At the DFT-r2SCAN level, interstitial Au in MgZn7Se8 in F-43m (an ordered alloy) shows a shortest Au–Se separation, defect charge +1 of 2.41 Å, a shortest Au–Zn separation, defect charge 0 of 2.51 Å and a shortest Au–Zn separation, defect charge -1 of 2.45 Å.